Crystal; Symmetry; Method; mh* (harmonic average over directions) [m_e]
GeClBr; C2/m; TASK; 1.718